Q: What does HSE12 give for the (101̄0) face of MnCu₄In [P6₃mc] (4.2 Å film)?
A: The computed E_gap is 0.00 eV.

Task: estimate the DFT (PBEsol) result for the (100) surface of CoPt2Cu4 [Immm] (6.7 Å film).
Answer: electronic density of states near the Fermi level (within about 0.2 eV) 0.846 states/eV per atom, spin polarisation near the Fermi level -57.81 % and highest spin moment of any atom 1.929 Bohr magnetons

Q: What does HSE06 hybrid DFT give for a (100)-oriented film of Sr₂In₂O₅ (about 14 Å thick (on the ordered crystal's own axes), with Ba for the outermost Sr)?
A: The CBM depth below vacuum is 1.42 eV.

Task: estimate the r2SCAN meta-GGA result for Rb₂K₂Mg₄BiSb₃ [I4mm].
Answer: electron band mass 0.15 m_0

Task: estimate the GFN1-xTB (tight binding) result for a neutral silicon monovacancy (site 6 of 11) in Ge₄Si₁₁C [Pm] (32-atom cell).
Answer: electronic density of states near the Fermi level (within about 0.4 eV) 0.305 states/eV per atom

Q: What does r2SCAN meta-GGA give for Pb substituting for Ti (next to 6 N) in Ti5Al2CN2 [R-3m] (1 in 20)?
A: The substitution energy E_sub is 9.84 eV.

Q: What does DFT (PBEsol) give for a neutral In-on-Zn antisite in Ca3Au4Zn2In2 [P-3m1] (33-atom cell)?
A: The electronic density of states near the Fermi level (within about 0.4 eV) is 0.473 states/eV per atom.

Q: What does vdW-DF2 give for NaCl-type CdSe?
A: The computed energy gap between occupied and unoccupied states is 0.000 eV.

Task: estimate the vdW-DF2 result for the (11-20) surface of Fe5Co [P-3m1] (4.0 Å film) (remark: doubtful: it includes the strain energy of another functional's geometry).
Answer: surface energy per unit area 1.90 J m-2

Task: estimate the HSE06 hybrid DFT result for Mg₄Cd₆SeS₃Te₆ [C2].
Answer: computed E_gap 2.04 eV

Task: estimate the r2SCAN meta-GGA result for a neutral vanadium monovacancy (6-fold site) in V₁₁W₂ [R3̄m] (52-atom cell, W-rich).
Answer: ΔEf 2.41 eV

Q: What does WC give for the (110) face of CdF₂ [P4₂/mnm] (10.8 Å film) (remark: doubtful: it includes the strain energy of another functional's geometry)?
A: The surface energy per unit area is 0.41 J m-2.

Task: estimate the PET-OMat-S (machine-learned potential) result for the (110) face of Nb₅Cr₄Fe [P4/mmm] (4.3 Å film).
Answer: surface energy per unit area 2.18 J m-2

Task: estimate the HSEsol result for a (100)-oriented film of Pd₈Au₃ (about 8 Å thick ({510} on the underlying cubic axes), with Pt for the outermost Pd).
Answer: computed E_gap 0.00 eV

Q: What does RS-DDH give for a neutral S vacancy in MgCdS2 [P-4m2] (32-atom cell)?
A: The computed widest gap in the density of states around EF is 3.357 eV and the computed energy gap between occupied and unoccupied states is 3.357 eV.

Q: What does HSE06 hybrid DFT give for a neutral Cs vacancy (7-fold site) in Cs2AsTe3 [P21/c] (24-atom cell)?
A: The computed widest gap in the density of states around EF is 1.234 eV and the computed energy gap between occupied and unoccupied states is 0.000 eV.

Q: What does r2SCAN meta-GGA give for a neutral native strontium interstitial in Sr₃Pd₇Si₂ [C2/m] (36-atom cell, from the pure elements)?
A: The ΔEf is 4.09 eV.

Task: estimate the r2SCAN+SOC result for Au₃Cu [P6₃/mmc] (remark: doubtful: it includes the strain energy of another functional's geometry).
Answer: formation enthalpy -0.03 eV/atom
When Au3Cu (phase not stated) is measured, the formation enthalpy is -16.1 kJ/mol (298 K).

Task: estimate the DFT (PBEsol) result for Mg₄Sn₃ [Immm] (remark: without LO-TO splitting).
Answer: ω_max(Γ) 228 cm-1

Task: estimate the SevenNet-0 (machine-learned potential) result for a neutral platinum monovacancy in Y₂PtSi [Amm2] (24-atom cell, from the pure elements).
Answer: ΔEf 2.71 eV

Task: estimate the rVV10 result for NaAgCl6 [P-1].
Answer: unit-cell parameter a 4.083 Å, lattice constant b 6.804 Å and unit cell dimension c 8.148 Å

Q: What does r2SCAN meta-GGA give for the (101̄0) face of CaZnSn [P6₃mc] (4.0 Å film)?
A: The surface energy per unit area is 0.94 J m-2.

Q: What does DFT (PBEsol) give for Fr₂NaAsBr₆ [Fm3̄m]?
A: The C44 is 7.95 GPa, the Poisson's ratio (Hill) is 0.271, the longitudinal acoustic velocity (polycrystalline average) is 2.504 km s⁻¹, the isotropic aggregate VS is 1.403 km s⁻¹ and the Debye temperature ΘD from the average sound velocity is 143.8 K.

Task: estimate the r2SCAN+D4 result for gamma-TeO₂.
Answer: formation enthalpy -1.11 eV/atom
Experimentally, TeO2 (P41212) has a formation enthalpy of -77.69 kcal/mol (298 K).